Simulation summary

We ran r2SCAN on Cu₄Au₅In (No. 123) and found that its free-carrier plasma energy without interband screening is 7.87 eV, its minimum unscreened plasma energy over polarizations is 7.00 eV, its localized surface plasmon resonance quality factor −ε1/ε2 at 633 nm is 1.8, its solar absorptance of an opaque sample is 20 %, its luminous transmittance T_lum for a 10 nm thin film is 39 % and its hyperbolic spectral bandwidth Δ(ħω) is 0.00 eV.

When CsRbAu₂O₂ (No. 38) is calculated with r2SCAN + SOC, the magnitude of the valence-band spin splitting is 0.00 meV, the valence-band spin-splitting strength αv is 0.15 eV Å and the spin-splitting energy ΔE (CB) is 26 meV.